First-principles data

(10-10)-oriented trigonal ZrTi2N3 surface [P-3m1], 5.3 Å film by DFT-PBEsol -> workfunction 4.1 eV